Simulation summary

Task: estimate the r2SCAN+rVV10 result for monoclinic CsPbAsS₄ in P2₁, no. 4.
Answer: 5p orbital population per Cs atom (occupied states) 6.0, band center ε_5p − E_VBM of occupied Cs states -7.49 eV, 6s orbital population per Pb atom (occupied states) 2.0, band center ε_6s − E_VBM of occupied Pb states -6.41 eV, 6p orbital population per Pb atom (occupied states) 1.4 and 4s orbital population per As atom (occupied states) 1.4

Task: estimate the r2SCAN+U result for monoclinic CuPtAsO₆ in C2/c, no. 15.
Answer: 3d orbital population per Cu atom (occupied states) 9.1, barycentre of the filled part of the Cu 3d band referenced to the Fermi energy -3.88 eV, 5d orbital population per Pt atom (occupied states) 7.4, barycentre of the filled part of the Pt 5d band referenced to the Fermi energy -4.29 eV, 4s orbital population per As atom (occupied states) 0.7 and barycentre of the filled part of the As 4s band referenced to the Fermi energy -9.82 eV

Task: estimate the DFT-r2SCAN result for orthorhombic V₂Ru₅P in Pbam, no. 55.
Answer: 3d orbital population per V atom (occupied states) 3.7, barycentre of the filled part of the V 3d band referenced to the Fermi energy -2.77 eV, 4d orbital population per Ru atom (occupied states) 7.3, barycentre of the filled part of the Ru 4d band referenced to the Fermi energy -3.16 eV, 3p orbital population per P atom (occupied states) 3.4 and barycentre of the filled part of the P 3p band referenced to the Fermi energy -5.80 eV

Task: estimate the DFT-r2SCAN result for orthorhombic Y₃Pt₂Ag in Cmmm, no. 65.
Answer: 4d orbital population per Y atom (occupied states) 2.1, barycentre of the filled part of the Y 4d band referenced to the Fermi energy -2.64 eV, 5d orbital population per Pt atom (occupied states) 9.0, barycentre of the filled part of the Pt 5d band referenced to the Fermi energy -3.45 eV, 4d orbital population per Ag atom (occupied states) 9.7 and barycentre of the filled part of the Ag 4d band referenced to the Fermi energy -5.45 eV

Q: What does r2SCAN+rVV10 give for monoclinic C₆H₆N₄S₄ in C2/c, no. 15?
A: The 3p orbital population per S atom (occupied states) is 3.8 and the band center ε_3p − E_VBM of occupied S states is -3.28 eV.

Task: estimate the DFT-r2SCAN result for orthorhombic LaRu₂AsN in Cmcm, no. 63.
Answer: 4s orbital population per As atom (occupied states) 1.4, barycentre of the filled part of the As 4s band referenced to the Fermi energy -12.44 eV, 4p orbital population per As atom (occupied states) 3.4, barycentre of the filled part of the As 4p band referenced to the Fermi energy -4.93 eV, 2p orbital population per N atom (occupied states) 3.8 and barycentre of the filled part of the N 2p band referenced to the Fermi energy -5.61 eV

Task: estimate the DFT-r2SCAN result for hexagonal HfCo₆As₄ in P6̄m2, no. 187.
Answer: 4p orbital population per As atom (occupied states) 3.7 and barycentre of the filled part of the As 4p band referenced to the Fermi energy -5.43 eV

Task: estimate the DFT-r2SCAN result for triclinic In₇Ga₃ in P1̄, no. 2.
Answer: 5s orbital population per In atom (occupied states) 1.2, barycentre of the filled part of the In 5s band referenced to the Fermi energy -4.93 eV, 5p orbital population per In atom (occupied states) 1.7, barycentre of the filled part of the In 5p band referenced to the Fermi energy -3.54 eV, 4s orbital population per Ga atom (occupied states) 1.2 and barycentre of the filled part of the Ga 4s band referenced to the Fermi energy -5.84 eV

Task: estimate the r2SCAN+rVV10 result for monoclinic C₉H₄I₂OS₂ in P2₁/c, no. 14.
Answer: 2p orbital population per C atom (occupied states) 2.7, band center ε_2p − E_VBM of occupied C states -4.72 eV, 1s orbital population per H atom (occupied states) 0.7, band center ε_1s − E_VBM of occupied H states -6.35 eV, 2p orbital population per O atom (occupied states) 4.6 and band center ε_2p − E_VBM of occupied O states -3.50 eV

Q: What does r2SCAN+rVV10 give for rhombohedral Cs₄La₃CeS₈ in R3̄m, no. 166?
A: The 4f orbital population per Ce atom (occupied states) is 1.2, the band center ε_4f − E_VBM of occupied Ce states is -0.27 eV, the 3p orbital population per S atom (occupied states) is 4.9 and the band center ε_3p − E_VBM of occupied S states is -2.88 eV.

Q: What does r2SCAN+rVV10 give for monoclinic PdC₆N₂H₁₈Cl₂ in C2/m, no. 12?
A: The 2p orbital population per N atom (occupied states) is 4.0, the band center ε_2p − E_VBM of occupied N states is -5.97 eV, the 1s orbital population per H atom (occupied states) is 0.7, the band center ε_1s − E_VBM of occupied H states is -5.43 eV, the 4d orbital population per Pd atom (occupied states) is 8.8 and the band center ε_4d − E_VBM of occupied Pd states is -1.29 eV.

Q: What does DFT-r2SCAN give for CaAg4Ga2 in P42/mnm?
A: The 4d orbital population per Ag atom (occupied states) is 9.8, the barycentre of the filled part of the Ag 4d band referenced to the Fermi energy is -5.16 eV, the 4s orbital population per Ga atom (occupied states) is 1.5, the barycentre of the filled part of the Ga 4s band referenced to the Fermi energy is -6.56 eV, the 4p orbital population per Ga atom (occupied states) is 2.8 and the barycentre of the filled part of the Ga 4p band referenced to the Fermi energy is -2.67 eV.